First-principles data

According to r2SCAN meta-GGA, K4Al3Si3O12 (P-43n) has a bulk modulus under hydrostatic loading of 55.4 GPa.

According to r2SCAN meta-GGA, tetragonal Y<sub>2</sub>PtN<sub>2</sub> (I4/mmm, tetragonal) has a mean Bader atomic volume of yttrium of 12.8 Å³, a mean Bader atomic volume of platinum of 23.1 Å³ and a mean Bader atomic volume of nitrogen of 13.2 Å³.

At the r2SCAN meta-GGA level, tetragonal CoCu<sub>3</sub>Be<sub>4</sub> (P4/mmm, tetragonal) shows an average partial charge on cobalt by Bader partitioning of -2.16 e, an average partial charge on copper by Bader partitioning of -1.26 e and an average partial charge on beryllium by Bader partitioning of 1.48 e.

According to r²SCAN+U+rVV10, rhombohedral K<sub>3</sub>Na<sub>8</sub>Fe(NO<sub>3</sub>)<sub>2</sub>(SO<sub>4</sub>)<sub>6</sub>·6H<sub>2</sub>O (R-3, rhombohedral) has a V<sub>zz</sub>(K) of -1.43 ×10²¹ V/m², an asymmetry parameter of the electric field gradient at K of 0.43, an absolute value of eQV_zz/h at the potassium nucleus of 2.09 MHz, a highest pure quadrupole resonance frequency of potassium of 1.08 MHz, a V<sub>zz</sub>(Fe) of 0.27 ×10²¹ V/m² and an asymmetry parameter of the electric field gradient at Fe of 0.00.

According to r2SCAN meta-GGA, SrLaAl3O7 (Cmm2) has a hole effective mass along the c axis of 3.1 m_0, a m<sub>h</sub>* along a of 10 m_0 and a m<sub>h</sub>* along b of 15 m_0.

At the r²SCAN+rVV10 shifted to the HSE06 gap level, RbTlSiS3 (C2/m) shows a n<sub>∞</sub> of 2.20, a high-frequency dielectric constant of 4.84, an index of refraction n for 589 nm light of 2.31, a long-wavelength birefringence of 0.142, a birefringence at 589 nm of 0.176 and a ν<sub>d</sub> of 14.

At the r²SCAN+U level, monoclinic CuMg(SeO<sub>3</sub>)<sub>2</sub> (C2/m, monoclinic) shows an energy above hull (E<sub>hull</sub>) of 41 meV atom⁻¹ and a mass density of 4.18 g/cm^3.

At the r2SCAN meta-GGA level, monoclinic Ba<sub>2</sub>W<sub>2</sub>N<sub>5</sub> (C2/m, monoclinic) shows a visible light transmission (VLT) through a 10 nm film of 62 %, a spectral extent of optical hyperbolicity of 0.57 eV and a mean imaginary dielectric constant ε₂ due to interband transitions at wavelengths of 800 to 2500 nm of 1.4.

According to r2SCAN meta-GGA, rhombohedral Na<sub>4</sub>H<sub>3</sub>Cl (R-3m, rhombohedral) has an average partial charge on sodium by Bader partitioning of 0.84 e, an average partial charge on hydrogen by Bader partitioning of -0.83 e and an average partial charge on chlorine by Bader partitioning of -0.88 e.

According to r2SCAN meta-GGA, V14WMo (Cmmm) has a V 3d projected DOS at the Fermi level (states/eV per V atom) of 1.08, a W 5d projected DOS at the Fermi level (states/eV per W atom) of 0.45 and a Mo 4d projected DOS at the Fermi level (states/eV per Mo atom) of 0.44.

At the r2SCAN meta-GGA level, LiBaLuO3 (Cmcm) shows a density of states effective mass for electrons of 0.66 m_0, an effective density of states for electrons at T = 300 K of 1.4e+19 per cm³, an E<sub>CB2</sub> − E<sub>CB1</sub> of 0.68 eV, an effective mass of a hole (m*<sub>h</sub>) of 2.6 m_0, a density-of-states mass m<sub>d</sub>* for holes of 2.9 m_0 and a N<sub>V</sub> (300 K) of 1.3e+20 per cm³.

According to r²SCAN shifted to the HSE06 gap, K2H2S (I4/mmm) has an E<sub>onset</sub> (direct absorption, α = 1/μm) of 4.82 eV, a calculated optical absorption onset relative to E<sub>g</sub> of 0.27 eV, an E<sub>onset</sub> (direct absorption, α = 10/μm) of 4.90 eV, a direct absorption coefficient at 589 nm of 0.00 per μm and a photovoltaic efficiency limit of a 0.5 μm film from direct optical transitions of 0.0 %.